DFT results

oxygen on a monolayer of Ni on Cu(111) at -2% strain was studied in the mean of r2SCAN and BEEF-vdW (remark: may be unconverged), where its change in surface work function upon adsorption of 1/4 ML equals 0.74 eV.